DFT results

crystal  space group  case  functional  remark  result
intermetallic Hf$_8$Ru$_3$Zn  P4/mmm, No. 123  -  optB86b-vdW  -  calculated electronic band gap 0.00 eV
In$_3$Ga$_4$P$_4$As$_3$  R3m, No. 160  (0001) biaxial strain, ε = -3%  SevenNet-l3i5 (machine-learned potential)  -  energy difference ΔE with respect to the unstrained lattice 16.88 meV per atom; mean in-plane normal stress in the tension-positive convention -3.776 GPa
intermetallic Ca$_3$Ag$_2$In  P4/mmm, No. 123  -  HSE06  -  calculated electronic band gap 0.00 eV
A-type Dy$_2$O$_3$  -  -  PBEsol+SOC  -  magnetization M 1.96 μB per atom
V3Cr3Ge2  R32  +1.6% biaxial strain in the (0001) plane  PBEsol  -  DOS within ~0.2 eV of E$_F$ 0.505 states/eV per atom; energy difference ΔE with respect to the unstrained lattice 7.972 meV per atom; mean in-plane normal stress in the tension-positive convention 6.366 GPa
magnesium niobium oxide (Mg$_3$Nb$_2$O$_8$)  C2/m, No. 12  -1% axial strain in the [100] direction  HSE06  -  onset of the high-absorption region (α ≥ 10/μm) 6.408 eV; optical reflectivity at a wavelength of 589 nm 9.927 %; refractive index at 589 nm 1.920; absorption index k at 589 nm 0.000; refractive index at 193 nm 2.712; absorption index k at 193 nm 0.156
ZrSn$_2$S$_4$Se$_2$  Cm, No. 8  +0.8% axial strain in the [010] direction  rev-vdW-DF2  doubtful  m$_h$* (harmonic average over directions) 0.728 m_e
calcium gold aluminum germanide (CaAuAl$_4$Ge$_2$)  R$\bar{3}$m, No. 166  -  PET-OMat-S (machine-learned potential)  -  enthalpy of formation -0.41 eV per atom
Mg2Be2ZnTe5  R3m  -  MACE-MPA-0 (machine-learned potential)  -  atomic volume 22.7 Å³/atom
tantalum vanadium boride (TaVB$_4$)  Pmma, No. 51  -  MACE-MPA-0 (machine-learned potential)  -  atomic volume 8.5 Å³/atom
intermetallic Au$_2$Pb$_3$  P6$_3$/mmc, No. 194  -  PBEsol  -  lowest optical phonon frequency at Γ (imaginary shown as negative) 23.27 1/cm
NbZrN2  C2/m  -  r2SCAN  -  Nb-site bond length averaged over the 6 nearest neighbours 2.246 Å
C16H4Cl4N4  P-1  +1% biaxial strain in the (010) plane, other dimensions held  vdW-DF-C09  -  calculated electronic band gap 1.62 eV
Ca$_7$Sb$_3$O$_2$  I4/mmm, No. 139  -  r2SCAN  -  DOS within ~0.4 eV of E$_F$ 0.375 states/eV per atom; Hill shear modulus 29.99 GPa; Hill Young's modulus E$_H$ 75.47 GPa; elastic constant C$_{11}$ 102.9 GPa; elastic constant C$_{12}$ 35.31 GPa; elastic constant C$_{13}$ 40.36 GPa
Co2Cu3In5  P3m1  at 4 GPa  PBEsol  -  DOS within ~0.2 eV of E$_F$ 0.550 states/eV per atom; electron spin polarization in an energy window around E$_F$ -28.35 %; maximum site-projected spin moment 0.913 μ_B
SrCuMnGe2  I-4m2  +2% uniaxial strain along [001]  LDA  -  atomic volume 17.8 Å³/atom
cobalt platinum germanide (Co$_3$PtGe$_4$)  C2/m, No. 12  -  HSE06  -  calculated electronic band gap 0.00 eV
AsS$_2$  P$\bar{3}$m1, No. 164  -  rev-vdW-DF2  -  atomic volume 20.2 Å³/atom
SnLaCuAsP  Cm  -  PBEsol  -  enthalpy of formation -0.49 eV per atom
intermetallic La$_3$Rh$_2$ZnGa$_2$  Cm, No. 8  -  HSE06  doubtful: it includes the strain energy of another functional's geometry  ΔE relative to the Amm2 configuration 0.305 meV per atom
barium calcium cadmium phosphide (BaCaCdP$_2$)  Cmc2$_1$, No. 36  -  GLLB-SC  -  electron effective mass 0.38 m_e
barium titanium sulfide (BaTiS$_4$)  C2/c, No. 15  -  MACE-MPA-0 (machine-learned potential)  -  incompressibility 37 GPa
zirconium nickel palladium phosphide (Zr$_4$NiPdP$_2$)  Pm, No. 6  -  PET-OMat-S (machine-learned potential)  without LO-TO splitting  highest Γ-point phonon frequency 333 1/cm
Y$_3$O$_4$At  P4/mmm, No. 123  lattice fixed to that of La$_3$O$_4$At  PBEsol  -  median energy of optical transitions 6.219 eV
Pb$_2$ZnGe$_2$O$_7$  P$\bar{4}$2$_1$m, No. 113  pressurized to 6 GPa  PBEsol  -  atomic volume 14.1 Å³/atom
Ba$_4$SrCaN$_2$Bi$_2$  Cmmm, No. 65  -  r2SCAN  -  enthalpy of formation -1.01 eV per atom
Mo$_3$Se$_4$Te$_2$  P3m1, No. 156  -  r2SCAN  -  calculated min. direct gap 0.676 eV
lithium scandium niobium oxide (LiSc$_2$NbO$_6$)  P2$_1$/c, No. 14  -  PBEsol  without LO-TO splitting  highest Γ-point phonon frequency 752 1/cm
LiCoSi2O6  R3  -  SOGGA  -  atomic volume 7.9 Å³/atom
intermetallic CoPdNi  Imm2, No. 44  (001) biaxial strain, ε = -1.6%  PBEsol  -  atomic volume 11.7 Å³/atom
V11Co  Immm  -  r2SCAN+rVV10  doubtful: the average over energy may be far from the value at the Fermi level itself, and can even change the other way  DOS within ~0.4 eV of E$_F$ 1.231 states/eV per atom
Zr5Ru4In  P4/mmm  -1.2% uniaxial strain along [100]  PET-OMAD-S (machine-learned potential)  -  energy difference ΔE with respect to the unstrained lattice 1.817 meV per atom; uniaxial tensile stress (negative in compression) -2.741 GPa